DFT results

LAK on r²SCAN geometries run on heavily vanadium-doped 3C-SiC (F-43m, doping concentration 1.5×10²¹ cm⁻³, 3.12% C-site substitution), periodic array of neutral dopants, at the undoped r2SCAN lattice, site symmetry 3m, no spin-orbit coupling (remark: not checked against measurements; the valence band edge is ill-defined) finished: minority-channel V d-level centroid in the conduction band, E − E_VBM = 3.82 eV, minority-spin V d resonant band minimum in the conduction band relative to the VBM = 2.19 eV, minority-spin V d CB-resonance top, E − E_VBM = 5.56 eV, occupied fraction of the V d-derived minority-spin level inside the conduction band = 0.0 %, on-site V contribution to the minority-channel V d state in the conduction band = 38 %
TASK on r²SCAN geometries run on 4H-SiC:V (P63mc, [V] = 1.3×10²¹ cm⁻³, 2.78% of C sites), periodic array of neutral dopants, site beside 4 Si (hexagonal), at the undoped r2SCAN lattice, site symmetry m, no spin-orbit coupling (remark: not checked against measurements; another form is close in energy, and other methods may prefer it) finished: minority-channel V d-level centroid in the conduction band, E − E_VBM = 4.01 eV, minority-spin V d resonant band minimum in the conduction band relative to the VBM = 3.24 eV, minority-spin V d CB-resonance top, E − E_VBM = 5.09 eV, occupied fraction of the V d-derived minority-spin level inside the conduction band = 0.0 %, on-site V contribution to the minority-channel V d state in the conduction band = 41 %